rev-vdW-DF2 run on indium incorporated at one Si lattice site 0.6 Å beneath the Si-terminated (111) surface of TiSi2 (C54), axes a < b < c (remark: this method missed its lab check on pure metals; the clean surface is partly reconstructed) finished: substitution energy (In taken from gaseous InH3 minus 3/2 H2, Si returned to solid Si) = -1.68 eV, segregation energy (from the like site 4.4 Å deep, negative if this site is favored) = -1.23 eV
BEEF-vdW on rescaled rev-vdW-DF2 geometries run on Sb in place of one Ru atom 2.3 Å below the stepped Ru(10-15) surface (remark: the same calculation in rev-vdW-DF2 missed its lab check on pure metals) finished: substitution energy (Sb taken from gaseous SbH3 minus 3/2 H2, Ru returned to solid Ru) = -0.79 eV, segregation energy (from the like site 3.9 Å deep, negative if this site is favored) = -0.19 eV
BEEF-vdW on rescaled rev-vdW-DF2 geometries run on Mg in place of one Mo atom 3.0 Å below the Mo(100) surface (remark: the same calculation in rev-vdW-DF2 missed its lab check on pure metals) finished: substitution energy (Mg taken from solid Mg, Mo returned to solid Mo) = 0.67 eV
RPBE on rescaled rev-vdW-DF2 geometries run on I in place of one Ir atom 4.4 Å below the Ir(111) surface (remark: the same calculation in rev-vdW-DF2 missed its lab check on pure metals) finished: substitution energy (I taken from gaseous HI minus ½ H2, Ir returned to solid Ir) = 4.92 eV
r²SCAN+rVV10 on rescaled rev-vdW-DF2 geometries run on Ni/Si-terminated NiSi(111) with one Ni atom 1.7 Å below the surface replaced by F, axes b < a < c, F relaxes off the site (remark: the same calculation in rev-vdW-DF2 missed its lab check on pure metals; metastable, as the impurity lies over 1 eV lower away from the site) finished: substitution energy (F taken from gaseous HF minus ½ H2, Ni returned to ferromagnetic solid Ni) = 3.07 eV, segregation energy (from the like site 4.0 Å deep, negative if this site is favored) = -0.20 eV
rev-vdW-DF2 run on P_Mo in MoSi2(110) (tetragonal, Mo/Si termination, site depth 0.1 Å), P relaxes off the site (remark: this method missed its lab check on pure metals; metastable, as the impurity lies lower away from the site) finished: substitution energy (P taken from gaseous PH3 minus 3/2 H2, Mo returned to solid Mo) = 0.73 eV, segregation energy (from the like site 4.6 Å deep, negative if this site is favored) = -3.42 eV
BEEF-vdW on rescaled rev-vdW-DF2 geometries run on Mo substituting for one Rh atom at a depth of 1.2 Å in Rh(110) (remark: the same calculation in rev-vdW-DF2 missed its lab check on pure metals) finished: substitution energy (Mo taken from solid Mo, Rh returned to solid Rh) = -1.08 eV, segregation energy (from the like site 5.2 Å deep, negative if this site is favored) = -0.11 eV